Simulation summary

Within DFT-r2SCAN, hexagonal Ti2GeN(10-10) (P6_3/mmc, no. 194) (terminated by Ge (out of Ti2Ge), with 2 Ti (out of Ti2Ge) and 2 N beneath) is found to have a shift of the outer Ge atoms toward the vacuum, relative to the slab midplane of -0.05 Å. Within DFT-r2SCAN, orthorhombic YRhO3(0 1 0) (Pnma, no. 62) (terminated by a half layer of Rh, with O beneath) is found to have a shift of the outer Rh atoms toward the vacuum, relative to the slab midplane of -0.24 Å. Within DFT-r2SCAN, tetragonal Ti2Si(1 0 0) (I4/mcm, no. 140) (terminated by a half layer of Si, with Ti beneath) is found to have a shift of the outer Si atoms toward the vacuum, relative to the slab midplane of -0.07 Å. orthorhombic NdPdSn(1 0 1) (Pnma, no. 62) (Nd-terminated, with NdPdSn beneath) was studied in DFT-r2SCAN, where its shift of the outer Nd atoms toward the vacuum, relative to the slab midplane equals -0.17 Å. tetragonal Sr3Cu2Sc2O5S2(0 0 1) (I4/mmm, no. 139) (terminated by a half layer of Cu, with S beneath) was studied in DFT-r2SCAN, where its shift of the outer Cu atoms toward the vacuum, relative to the slab midplane equals -0.53 Å. Within r²SCAN+rVV10, triclinic C12H24Br2FeN24O6(1 -1 0) (P-1, no. 2) (terminated by H (out of 3 H), with BrO, 2 H (out of 3 H) and H beneath) is found to have a shift of the outer H atoms toward the vacuum, relative to the slab midplane of -0.26 Å. Within DFT-r2SCAN, the (201) surface of Pd5Ga3 (Pbam) (ending in PdGa over Pd) is found to have a shift of the outer Pd atoms toward the vacuum, relative to the slab midplane of -0.10 Å and a shift of the outer Ga atoms toward the vacuum, relative to the slab midplane of -0.01 Å. rhombohedral Zr3Al4C6(10-17) (R-3m, no. 166) (Al-terminated, with C and C beneath) was studied in DFT-r2SCAN, where its shift of the outer Al atoms toward the vacuum, relative to the slab midplane equals -0.24 Å.